[MACE-MPA-0 (machine-learned potential)] Ni3Co4Cu [P-4m2, #115]: shear modulus (Hill average) = 104.3 GPa, Young's modulus (Hill average) = 267.1 GPa, elastic constant C11 = 292.9 GPa, elastic constant C12 = 147.2 GPa, elastic constant C13 = 161.4 GPa, elastic constant C33 = 300.3 GPa
[WC] ZrGeO4 [P-4m2, #115]: energy of formation = -2.43 eV per atom
[DFT-PBE] CdS [P63mc, #186], on the lattice of CdSe: elastic constant C33 = 56.24 GPa, elastic constant C44 = 16.21 GPa, Poisson's ratio (Hill average) = 0.228, longitudinal speed of sound in a polycrystal = 3.564 km/s, transverse speed of sound in a polycrystal = 2.117 km/s, elastic Debye temperature = 225.2 K [observed: unstrained CdS (B4 (α-ZnS type), P63mc): C33 = 91.83 GPa (300 K); unstrained CdS (P63mc): longitudinal speed of sound = 4.5 km/s (300 K), transverse speed of sound = 1.79 km/s; unstrained CdS (hexagonal, P63mc): C44 = 14.87 GPa (single crystal, 298 K), Poisson's ratio = 0.38 (polycrystal, 293 K), Debye temperature = 215 K]
[PBE+D3(BJ)] hexagonal Na3Sb: computed band gap = 0.61 eV [observed: band gap = 1.1 eV (hexagonal, n-type photocathode)]
[DFT-PBEsol] Pd7Li [Fm-3m, #225]: lattice constant a = 7.691 Å, density = 10.98 g/cm³, mean distance to the nearest neighbour = 2.719 Å
[DFT-PBE] AlCuTi2 [P4/mmm, #123]: density of states within about 0.2 eV of the Fermi level = 1.003 states/eV per atom
[MACE-MPA-0 (machine-learned potential)] ZrTiNi4Si4 [Cmmm, #65]: volume = 13.4 Å³ per atom
[DFT-PBE] Zr2GeSiO8 [I-4, #82]: energy of formation = -2.77 eV per atom